First-principles data

La2RuRhGe2 (P-4m2, No. 115) | HSE06 | DOS within ~0.2 eV of E_F 0.350 states/eV per atom
Nb3In (Cmmm, No. 65) | HSE06 | DOS within ~0.2 eV of E_F 0.751 states/eV per atom | mean Fermi velocity ⟨v_F⟩ 4.993 10⁵ m/s